{"formula": "4H-SiC", "sg": "P6₃mc", "case": "temperature: 300", "xc": "Boltzmann equation in r²SCAN", "Tr(κL)/3 at 300 K from DFT (r2SCAN) and the Boltzmann transport equation [W/mK]": 395.66, "minimum over directions of the r2SCAN lattice thermal conductivity (LTC) at 300 K [W/mK]": 335, "κph anisotropy ratio (max/min, 300 K, r2SCAN-BTE)": 1.27, "mean ratio of phonon line width to phonon frequency at 300 K (DFT-BTE, r2SCAN) [%]": 0.13, "fraction of the phonon thermal conductivity carried by interband tunneling at 300 K (r2SCAN BTE) [%]": 0.09, "expt.": "thermal conductivity = 4.9 W/(cm K) (4H, 300 K)"}